DFT results

Within DFT-r2SCAN, an O atom (bonded to 1 In, 1 Ga and 2 Zn at 1.89 to 2.35 Å) in amorphous InGaZnO4 (cooled at 270 K/ps) (defect-free, quenched sample 2) (remark: such values missed their lab check; a learned potential made the glass) is found to have a ¹⁷O NMR quadrupolar coupling parameter C_Q of 3.57 MHz and a quadrupolar asymmetry of 0.70.